mercury(I) oxide (space group C2/c, monoclinic), temperature: 600, doping: 20 by r2SCAN → conductivity mass with 10²⁰ electrons per cm³ at 600 K 0.35 mₑ, complexity factor with 10²⁰ electrons per cm³ at 600 K 1.2, peak power factor with electrons at 600 K for 10 fs along the best axis 14.0 μW/(cm K²), conductivity mass with 10²⁰ holes per cm³ at 600 K 0.52 mₑ, complexity factor with 10²⁰ holes per cm³ at 600 K 4.8, peak power factor with holes at 600 K for 10 fs along the best axis 72.1 μW/(cm K²)
PtUO4 (space group C2/m), temperature: 600, doping: 20 by r2SCAN → conductivity mass with 10²⁰ electrons per cm³ at 600 K 11.60 mₑ, complexity factor with 10²⁰ electrons per cm³ at 600 K 0.5, peak power factor with electrons at 600 K for 10 fs along the best axis 31.2 μW/(cm K²), conductivity mass with 10²⁰ holes per cm³ at 600 K 1.73 mₑ, complexity factor with 10²⁰ holes per cm³ at 600 K 2.9, peak power factor with holes at 600 K for 10 fs along the best axis 81.0 μW/(cm K²)
Ge2TeBr2 (space group R-3m, rhombohedral), temperature: 600, doping: 20 by r2SCAN with spin-orbit coupling → conductivity mass with 10²⁰ electrons per cm³ at 600 K 0.60 mₑ, peak power factor with electrons at 600 K for 10 fs 27.3 μW/(cm K²), peak power factor with electrons at 600 K for 10 fs along the best axis 35.1 μW/(cm K²), conductivity mass with 10²⁰ holes per cm³ at 600 K 0.82 mₑ, peak power factor with holes at 600 K for 10 fs 13.2 μW/(cm K²), peak power factor with holes at 600 K for 10 fs along the best axis 23.9 μW/(cm K²)
α-gallium germanium telluride, temperature: 600, doping: 20 by PBEsol → conductivity mass with 10²⁰ electrons per cm³ at 600 K 0.20 mₑ, complexity factor with 10²⁰ electrons per cm³ at 600 K 6.5, peak power factor with electrons at 600 K for 10 fs along the best axis 40.2 μW/(cm K²), conductivity mass with 10²⁰ holes per cm³ at 600 K 0.31 mₑ, complexity factor with 10²⁰ holes per cm³ at 600 K 1.3, peak power factor with holes at 600 K for 10 fs along the best axis 16.3 μW/(cm K²)
LiMgP (lithium magnesium phosphide) (space group P4/nmm, tetragonal), temperature: 600, doping: 20 by r2SCAN → conductivity mass with 10²⁰ electrons per cm³ at 600 K 0.59 mₑ, complexity factor with 10²⁰ electrons per cm³ at 600 K 3.4, peak power factor with electrons at 600 K for 10 fs along the best axis 50.9 μW/(cm K²), conductivity mass with 10²⁰ holes per cm³ at 600 K 0.74 mₑ, complexity factor with 10²⁰ holes per cm³ at 600 K 5.3, peak power factor with holes at 600 K for 10 fs along the best axis 63.6 μW/(cm K²)
CaNd3ON3 (space group P4/mmm, tetragonal), temperature: 600, doping: 20 by PBE (remark: 4f levels left out) → conductivity mass with 10²⁰ electrons per cm³ at 600 K 0.25 mₑ, complexity factor with 10²⁰ electrons per cm³ at 600 K 1.8, conductivity mass with 10²⁰ holes per cm³ at 600 K 0.53 mₑ, complexity factor with 10²⁰ holes per cm³ at 600 K 5.2, peak power factor with holes at 600 K for 10 fs along the best axis 89.2 μW/(cm K²)
K3Cu3As2 (potassium copper arsenide) (space group R-3m, rhombohedral), temperature: 600, doping: 20 by r2SCAN with spin-orbit coupling → conductivity mass with 10²⁰ electrons per cm³ at 600 K 0.47 mₑ, peak power factor with electrons at 600 K for 10 fs 42.7 μW/(cm K²), peak power factor with electrons at 600 K for 10 fs along the best axis 53.5 μW/(cm K²), conductivity mass with 10²⁰ holes per cm³ at 600 K 1.84 mₑ, peak power factor with holes at 600 K for 10 fs 32.4 μW/(cm K²), peak power factor with holes at 600 K for 10 fs along the best axis 39.5 μW/(cm K²)